First-principles data

α-cristobalite SiO2(101) with 4.9 single silanols per nm², etch step (*O)3SiCl + HF(g) + H2O(g) → (*O)2SiClF + *OH + H2O(g) (HF breaking the Si-O back bond, with H2O as the proton's relay), 1.63 nm² cell
functional: r²SCAN+rVV10
TS imaginary frequency (lower bound): 240 cm-1